## Mn4Ti2VW (R-3m)
PBEsol results
density of states within about 0.2 eV of the Fermi level: 0.605 states/eV per atom
spin polarisation near the Fermi level: -17.36 %
largest spin moment on one atom: 0.184 μB

## N5Ti3Zr2 (C2/m)
r2SCAN results
density of states within about 0.2 eV of the Fermi level: 0.404 states/eV per atom

## C15 Al2Sc (Fd-3m), (001) biaxial strain, ε_∥ = +4.5%, ε_⊥ = 0
LDA results
density of states within about 0.2 eV of the Fermi level: 0.645 states/eV per atom
energy relative to the unstrained cell: 47.68 meV/atom
mean in-plane stress, positive in tension: 8.872 GPa

## Hg3STe2 (P-3m1)
LAK results
remark: doubtful
density of states within about 0.2 eV of the Fermi level: 0.436 states/eV per atom

## GeMoSi (I4mm), (001) in-plane biaxial strain of +2%
PBEsol results
remark: doubtful
density of states within about 0.2 eV of the Fermi level: 0.112 states/eV per atom

## CN4Nb4Ta (Amm2), [010]–[100] shear strain: +0.75%
r2SCAN results
density of states within about 0.2 eV of the Fermi level: 0.311 states/eV per atom
energy relative to the unstrained cell: 0.376 meV/atom
shear stress: 1.462 GPa

## CuAl4 (R-3m)
BLYP results
density of states within about 0.2 eV of the Fermi level: 0.396 states/eV per atom

## Al2CoNi (P4/mmm), [100]–[001] shear strain: +1.5%
PW91 results
density of states within about 0.2 eV of the Fermi level: 0.459 states/eV per atom
mean Fermi velocity: 4.896 10⁵ m/s
spin polarisation near the Fermi level: 20.17 %
largest spin moment on one atom: 0.528 μB

## antiperovskite CInLa3
r2SCAN results
density of states within about 0.2 eV of the Fermi level: 0.577 states/eV per atom

## MoN5Nb4 (R-3m), external pressure of 5 GPa
PW91 results
remark: doubtful
density of states within about 0.2 eV of the Fermi level: 0.486 states/eV per atom

## TaWSe4 (P-6m2)
PBEsol results
density of states within about 0.2 eV of the Fermi level: 0.441 states/eV per atom

## CaCu5 (P6/mmm), +0.5% biaxial strain in the (11-20) plane
PBE results
density of states within about 0.2 eV of the Fermi level: 0.425 states/eV per atom